formula & space group & case & theory & remark & result \\
\hline
C$_6$H$_6$In$_2$F$_2$O$_4$ & #2 & under 2 GPa & AK13 & - & hole effective mass (harmonic mean over directions) 2.564 m_e \\
Mg$_6$Zn$_4$Se$_2$TeS$_7$ & #6 & - & DFT-r2SCAN & - & hole effective mass (harmonic mean over directions) 0.559 m_e \\
KPH & #1 & +3% uniaxial strain parallel to [100] & DFT-r2SCAN & doubtful: this method may have relaxed the cell to another structure than the given one & hole effective mass (harmonic mean over directions) 2.090 m_e; ΔE vs. the undeformed cell 1.040 meV per atom; uniaxial stress (tension positive) 0.496 GPa \\
BaCaBiBr & #166 & -1.5% uniaxial strain parallel to [1$\bar{1}$00] & DFT-PBEsol & - & hole effective mass (harmonic mean over directions) 1.247 m_e; ΔE vs. the undeformed cell 0.796 meV per atom; uniaxial stress (tension positive) -0.422 GPa \\
Ga$_4$Al$_2$As$_3$P$_3$ & #156 & - & DFT-PBEsol & - & hole effective mass (harmonic mean over directions) 0.192 m_e; arithmetic mean of the Voigt and Reuss shear moduli 45.99 GPa; Young's modulus (Voigt–Reuss–Hill average) 115.2 GPa; elastic stiffness coefficient c$_{11}$ 147.7 GPa; elastic stiffness coefficient c$_{12}$ 47.63 GPa \\
Al$_5$PAs$_3$Sb & #5 & ordered C2 structure with 50% unlike-atom pairs & DFT-r2SCAN & - & hole effective mass (harmonic mean over directions) 0.285 m_e; configurational energy relative to the ordered Imm2 structure containing 20% unlike pairs -2.553 meV per atom \\
M'-yttrium orthotantalate & #13 & - & DFT-r2SCAN & - & hole effective mass (harmonic mean over directions) 1.894 m_e \\
CaTiF6 & Fm-3m & -1% biaxial strain in the (001) plane & DFT-PBEsol & doubtful & hole effective mass (harmonic mean over directions) 4.474 m_e \\
C3H6N8 & P-1 & - & HSE06+D3(BJ) & doubtful & hole effective mass (harmonic mean over directions) 2.694 m_e \\
scheelite-type calcium molybdenum oxide & - & - & DFT-r2SCAN & - & hole effective mass (harmonic mean over directions) 2.155 m_e \\
Ag$_8$SiGe$_3$S$_{12}$ & #1 & - & DFT-PBEsol & - & hole effective mass (harmonic mean over directions) 1.710 m_e \\
CdAlPTe & #160 & - & DFT-PBEsol & - & hole effective mass (harmonic mean over directions) 0.209 m_e; arithmetic mean of the Voigt and Reuss shear moduli 25.11 GPa; Young's modulus (Voigt–Reuss–Hill average) 65.92 GPa; elastic stiffness coefficient c$_{11}$ 93.72 GPa; elastic stiffness coefficient c$_{12}$ 37.09 GPa \\